[RPBE on r²SCAN geometries] NbSi₂ [P6₂22], solute Be atoms, rich limits from the elemental reference phases or the onset of spontaneous vacancy formation, neglecting secondary compound phases (remark: the same calculation in r2SCAN missed its lab check): activation energy for Si-vacancy-mediated diffusion at equilibrium under Nb-rich conditions, referenced to the most stable site = 2.41 eV, equilibrium activation energy Q for diffusion via Si vacancies in the Si-rich limit, measured from its lowest-energy site = 3.20 eV